compound; space group; method; remark; maximum zone-center phonon frequency (no LO-TO splitting) [cm^-1]
CdHgZnTe3; P3m1, trigonal; PET-OMAD-S (machine-learned potential); without LO-TO splitting; 179